[PBEsol] ZnTe (P6_422, no. 181), uniaxial [0001] strain of +1.5%: lowest zone-center optical phonon frequency (negative if imaginary) = 43.20 1/cm
[PET-OMat-S (machine-learned potential)] W2Nb4C5Si (P3m1, no. 156): elastic tensor component C44 = 109.2 GPa, Poisson's ratio νH in the Hill approximation = 0.299, polycrystalline longitudinal elastic wave velocity vl = 6.748 km/s, aggregate shear-wave velocity VS = 3.611 km/s, Debye characteristic temperature from elastic data = 523.2 K
[HSE06] NiVF6 (R-3, no. 148), at the lattice parameters of NiWF6: highest spin magnetic moment among all atomic sites = 1.814 Bohr magnetons
[r2SCAN+rVV10] BaSb2Te4 (R-3m, no. 166) (remark: without LO-TO splitting): top zone-centre optical mode = 166 1/cm
[vdW-DF2] V4Se3S5 (Cm, no. 8) (remark: doubtful: so small a gap may close between the k-points): computed bandgap = 0.06 eV
[PET-MAD-S 1.6 (machine-learned potential)] Zn2TeSe (P-4m2, no. 115): excess enthalpy over a mechanical mixture of F-43m ZnTe and F-43m ZnSe = 21.78 meV/atom
[WC] AlPS2Se2 (C2): mean atomic volume = 23.7 Å3/atom
[HISS] Mn9CoPt2 (P-3m1) (remark: not the ground state; doubtful: the run may have ended in a false, metastable or unconverged electronic or spin state): highest spin magnetic moment among all atomic sites = 4.007 Bohr magnetons
[SOGGA11] CaSnTe2 (P4/mmm, no. 123): ΔEf = -1.07 eV/atom
[HSE06] Ag3VTe4 (P-43m, no. 215): unit-cell parameter a = 6.495 Å, mass per unit volume = 5.362 g/cm^3, mean distance to the closest neighbouring atom = 2.638 Å, minimum first-shell distance around Ag = 2.743 Å, longest Ag bond length in the first coordination shell = 2.743 Å
[r2SCAN] HfCuSi2 (P4/nmm, no. 129): unit-cell parameter a = 3.663 Å, c = 8.976 Å, mass per unit volume = 8.224 g/cm^3, mean distance to the closest neighbouring atom = 2.523 Å [experimental value: a = 3.732, c = 8.99 Å (AsCuSiZr type, X-ray diffraction)]
[r2SCAN] In4GaP2Sb3 (R3m, no. 160), (0001) biaxial strain, ε = +2.4%: relative change in the (0001) interplanar spacing = -1.263 %